Calculations on Ba2PdMoO6 (space group Fm-3m) with r2SCAN+U yield a formation energy of -2.28 eV/atom.
With PBEsol+DMFT at 600 K, we obtain for KY₂NiO₅ (space group Pnma) (double counting: following, kelvin: 600) a magnetic ions' share of the states at the poorer edge of that gap of 43 %.
Calculations on ZrTi₂O₆ (space group P4₂/mnm) with DFT (PBE) yield a density of 4.57 g/cm³, an energy above competing phases of 60 meV/atom and a cohesive energy of 7.06 eV/atom. Experimentally, ZrTi2O6 (srilankite, Pbcn) has a density of 4.77 g/cm³.
Calculations on TaCo₃Ir (space group Cmmm) (transition: Curie) with PBE force theorem, mean field yield a mean-field Curie temperature by the force theorem of 939 K.